{"formula": "orthorhombic CaZrO3", "sg": "Pnma", "case": "(001) surface, 11.1 Å film", "xc": "vdW-DF2", "E_vac − E_VBM [eV]": 6.06}
{"formula": "Sr2Bi2O2Se3", "sg": "C2/m", "case": "(010) surface, 4.1 Å film", "xc": "DFT-HSE06", "E_vac − E_VBM [eV]": 5.64}
{"formula": "CaAgSb", "sg": "Pnma, no. 62", "case": "(010)-oriented surface, 6.8 Å thick film", "xc": "DFT-r2SCAN", "E_vac − E_VBM [eV]": 4.28}
{"formula": "Cd2CuP2O8", "sg": "P-1, no. 2", "case": "(001)-oriented surface, 13.0 Å thick film", "xc": "DFT-r2SCAN", "E_vac − E_VBM [eV]": 6.68}
{"formula": "Ga5As3Sb2", "sg": "I-4m2, no. 119", "case": "(100)-oriented surface, 6.2 Å thick film", "xc": "DFT-HSE06", "E_vac − E_VBM [eV]": 5.05}
{"formula": "InAl2Sb3", "sg": "Imm2, no. 44", "case": "(010)-oriented surface, 20.0 Å thick film", "xc": "DFT-PBEsol", "E_vac − E_VBM [eV]": 4.71}
{"formula": "RbSnCl3 (rubidium tin trichloride)", "sg": "Amm2, no. 38", "case": "(010)-oriented surface, 7.6 Å thick film", "xc": "rev-vdW-DF2", "remark": "doubtful: the cells may differ in a second way, such as a distortion that only some of them made, so their differences needn't come from the stated change", "E_vac − E_VBM [eV]": 5.82}
{"formula": "UPb2TeO8", "sg": "P21/c, no. 14", "case": "(001)-oriented surface, 11.9 Å thick film", "xc": "r2SCAN+rVV10", "E_vac − E_VBM [eV]": 6.12}
{"formula": "Pb2CdS3", "sg": "Immm", "case": "(100) surface, 4.0 Å film", "xc": "WC", "E_vac − E_VBM [eV]": 4.84}
{"formula": "Ce2N2Se", "sg": "P-3m1, no. 164", "case": "(11-20)-oriented surface, 3.9 Å thick film", "xc": "HSE12", "E_vac − E_VBM [eV]": 5.24}
{"formula": "Na2TlPO4", "sg": "I-42m", "case": "(100) surface, 11.2 Å film", "xc": "DFT-HSE06", "E_vac − E_VBM [eV]": 6.42}
{"formula": "VSe2H", "case": "neutral H vacancy in a sheet, 48-atom cell", "xc": "DFT-PBEsol", "E_vac − E_VBM [eV]": 5.54}
{"formula": "SiC (silicon carbide)", "case": "phosphorus replacing silicon in a sheet, x_P = 6.25%", "xc": "DFT-r2SCAN", "E_vac − E_VBM [eV]": 3.21}
{"formula": "FrInO2", "sg": "I-42d, no. 122", "case": "(110)-oriented surface, 20.2 Å thick film", "xc": "r2SCAN+rVV10", "E_vac − E_VBM [eV]": 4.70}
{"formula": "NbMnIrAl", "sg": "F-43m", "case": "(110) surface, 8.6 Å film", "xc": "DFT-HSE06", "E_vac − E_VBM [eV]": 4.92}
{"formula": "Ba3Ni2O6", "sg": "I4/mmm", "case": "(101) surface, 11.4 Å film", "xc": "DFT-HSE06", "E_vac − E_VBM [eV]": 5.07}